Stillinger-Weber (force field) predicts that CdHgSTe (Pmm2, orthorhombic) has a lowest q = 0 optical phonon frequency ν_opt (minus sign if imaginary) of 43.28 cm-1.
PBEsol gives Al3P2As (P-4m2, tetragonal) a mean atomic volume of 21 Å^3/atom.
PBEsol0+SOC gives ordered In0.8Ga0.2P (I-4, tetragonal) a calculated min. direct gap of 2.258 eV. In experiments on In0.8Ga0.2P (alloy, F-43m), the band gap is 1.54 eV (single crystal, 300 K, direct, absorption).
LDA gives Ti7Mo (P4/mmm, tetragonal) a density of states within about 0.2 eV of the Fermi energy of 1.785 states/eV per atom.
PBEsol predicts that YSc3Hf4Ag4 (Cm, monoclinic) has a longitudinal sound speed in the polycrystalline material of 3.910 km s⁻¹, a vt (polycrystal) of 1.995 km s⁻¹ and a Debye temperature from elastic wave velocities of 242.9 K.
rev-vdW-DF2 gives WTi3C4 (I4/mmm, tetragonal) a calculated bandgap of 0.0 eV.
PET-MAD-S 1.6 (machine-learned potential) predicts that RbSnTe2F (P21/m) has a lowest q = 0 optical phonon frequency ν_opt (minus sign if imaginary) of 43.71 cm-1.
PET-OMAD-S+D3(BJ) (machine-learned potential) gives SbTeCl (P6_3mc, hexagonal) a directionally averaged lattice thermal conductivity κL at 300 K of 2.210 W/m-K, a κ_lat ⊥ c at 300 K of 2.754 W/m-K, a c-axis lattice thermal conductivity at 300 K of 1.121 W/m-K and an orientation-averaged phonon thermal conductivity at 300 K for isotopically pure material of 2.226 W/m-K.
r2SCAN gives TaRhNiMn (I-4m2) a formation energy per atom of -0.4 eV per atom.
r2SCAN predicts that CaGa2Al2 (P4/nmm, tetragonal) has a lattice parameter a of 4.309 Å, a c lattice constant of 10.80 Å, a ρ of 3.866 g/cc and an average nearest-neighbor distance of 2.690 Å.
SevenNet-l3i5 (machine-learned potential) gives CaCoSn (P4/nmm) a formation energy per atom of -0.3 eV per atom.
r²SCAN+rVV10 gives MgZrFe4 (F-43m, cubic) a magnetic moment per atom of 1.3 Bohr magnetons per atom.
rev-vdW-DF2 gives RbCsAg4P2 (I-4m2, tetragonal) a mean atomic volume of 33 Å^3/atom.
PBEsol gives Cs2CdSnBr6 (Fm-3m, cubic) a bulk modulus B0 of 26 GPa.
r²SCAN+rVV10 predicts that TiCoGe (P-62m, hexagonal) (uniaxially strained by -1.2% along [11-20]) has a density of states within about 0.2 eV of the Fermi energy of 0.591 states/eV per atom, a spin polarization P close to the Fermi level of 15.52 %, a largest local magnetic moment (spin contribution) of 0.637 μ_B, an E(ε) − E(0) of 1.231 meV per atom and a uniaxial stress σ (positive in tension) of -2.466 GPa.
HSE06 predicts that Mg3PI3 (Pm) has a calculated min. direct gap of 3.256 eV.